DFT results

At the PBE0-D3(BJ)//ωB97X-D3(BJ) level, the gas-phase dissociation CuEt → Cu + C2H5 (remark: not checked against measurements) shows a bond dissociation energy (BDE) at 0 K of 2.05 eV.
According to B2GP-PLYP-D3(BJ)//ωB97X-D3(BJ), cleavage of the SeCl–NCO bond in gas-phase SeCl(NCO) (remark: not checked against measurements) has a bond dissociation energy (BDE) at 0 K of 2.55 eV.
At the r2SCAN-D4//ωB97X-D3(BJ) level, the gas-phase dissociation Se(NEtMe)(OH) → Se(NEtMe) + OH (remark: not checked against measurements) shows a bond dissociation energy (BDE) at 0 K of 2.46 eV.
According to CCSD(T)//ωB97X-D3(BJ), cleavage of the SbOF–F bond in gas-phase SbOF2 (remark: not checked against measurements) has a bond dissociation energy (BDE) at 0 K of 2.90 eV.
According to r2SCAN-D4//ωB97X-D3(BJ), cleavage of the GeFBr2–F bond in gas-phase GeF2Br2 (remark: not checked against measurements) has a bond dissociation energy (BDE) at 0 K of 4.96 eV.
At the r2SCAN-D4//ωB97X-D3(BJ) level, the gas-phase dissociation ZnMeBr → ZnMe + Br (remark: not checked against measurements) shows a bond dissociation energy (BDE) at 0 K of 4.13 eV.
According to CCSD(T)//ωB97X-D3(BJ), cleavage of the IrO2–OH bond in gas-phase IrO2(OH) (remark: not checked against measurements; some of this molecule's thresholds have a large triples correction) has a bond dissociation energy (BDE) at 0 K of 3.57 eV.
At the r2SCAN-D4//ωB97X-D3(BJ) level, the gas-phase dissociation Ru(allyl)(cod) → Ru(allyl) + cod (cod: 1,5-cyclooctadiene) (remark: not checked against measurements) shows a bond dissociation energy (BDE) at 0 K of 3.38 eV.
At the PBE0-D3(BJ)//ωB97X-D3(BJ) level, the gas-phase dissociation W(NtBu)2 → W(NtBu) + NtBu (remark: not checked against measurements) shows a bond dissociation energy (BDE) at 0 K of 5.32 eV.
According to CCSD(T)//ωB97X-D3(BJ), cleavage of the PbOF–F bond in gas-phase PbOF2 (remark: not checked against measurements) has a bond dissociation energy (BDE) at 0 K of 2.38 eV.
According to CCSD(T)//ωB97X-D3(BJ), cleavage of the SiOBr–H bond in gas-phase Si(O)HBr (remark: not checked against measurements) has a bond dissociation energy (BDE) at 0 K of 3.49 eV.
At the B2GP-PLYP-D3(BJ)//ωB97X-D3(BJ) level, cleavage of the GaCl2–OCH2CF3 bond in gas-phase GaCl2(OCH2CF3) (remark: not checked against measurements) shows a bond dissociation energy (BDE) at 0 K of 3.86 eV.
According to PBE0-D3(BJ)//ωB97X-D3(BJ), cleavage of the Nb(OH)2–O bond in gas-phase NbO(OH)2 (remark: not checked against measurements) has a bond dissociation energy (BDE) at 0 K of 7.07 eV.
At the ωB97M-V//ωB97X-D3(BJ) level, cleavage of the Ta(OH)2–O bond in gas-phase TaO(OH)2 (remark: not checked against measurements; a ground state's spin is unsure) shows a bond dissociation energy (BDE) at 0 K of 7.64 eV.
According to r2SCAN-D4//ωB97X-D3(BJ), the gas-phase dissociation SiH2F(NsBu2) → SiH2(NsBu2) + F (remark: not checked against measurements) has a bond dissociation energy (BDE) at 0 K of 6.49 eV.
According to r2SCAN-D4//ωB97X-D3(BJ), the reaction Pt(PF3)(g) → Pt(g) + PF3(g) (remark: not checked against measurements; includes a large, rough spin-orbit shift; a ground state's spin is unsure) has a bond dissociation energy (BDE) at 0 K of 3.23 eV.
At the PBE0-D3(BJ)//ωB97X-D3(BJ) level, cleavage of the Co(CO)(NO)(N2)–CO bond in gas-phase Co(CO)2(NO)(N2) (remark: not checked against measurements) shows a bond dissociation energy (BDE) at 0 K of 1.37 eV.
According to PBE0-D3(BJ)//ωB97X-D3(BJ), the reaction Ag(O2CH)(g) → Ag(g) + O2CH(g) (remark: not checked against measurements) has a bond dissociation energy (BDE) at 0 K of 2.87 eV.
According to PBE0-D3(BJ)//ωB97X-D3(BJ), the gas-phase dissociation HfH(vinyl)3 → HfH(vinyl)2 + C2H3 (remark: not checked against measurements) has a bond dissociation energy (BDE) at 0 K of 3.68 eV.
At the PBE0-D3(BJ)//ωB97X-D3(BJ) level, the dissociation of gaseous LaF into La and F atoms (remark: not checked against measurements; includes a large, rough spin-orbit shift; an atom's spin-orbit lowering may be too small) shows a bond dissociation energy (BDE) at 0 K of 6.51 eV.
According to B2GP-PLYP-D3(BJ)//ωB97X-D3(BJ), the gas-phase dissociation Pd(allyl)(OH) → Pd(allyl) + OH (remark: not checked against measurements) has a bond dissociation energy (BDE) at 0 K of 3.51 eV.
At the PBE0-D3(BJ)//ωB97X-D3(BJ) level, cleavage of the BCl(O2CH)–Cl bond in gas-phase BCl2(O2CH) (remark: not checked against measurements) shows a bond dissociation energy (BDE) at 0 K of 4.27 eV.
According to PBE0-D3(BJ)//ωB97X-D3(BJ), the gas-phase dissociation SiH2(NCMe) → SiH(NCMe) + H (NCMe: acetonitrile) (remark: not checked against measurements) has a bond dissociation energy (BDE) at 0 K of 2.94 eV.
At the r2SCAN-D4//ωB97X-D3(BJ) level, the gas-phase dissociation GaF3(py) → GaF2(py) + F (py: pyridine) (remark: not checked against measurements) shows a bond dissociation energy (BDE) at 0 K of 5.57 eV.